Ga7Ba (C2/m) by r²SCAN → ρλ along the worst axis 31.4 ×10⁻¹⁶ Ω m²
AuCuSe2 (C2/m) by r2SCAN+rVV10 → ρλ along the worst axis 113 ×10⁻¹⁶ Ω m²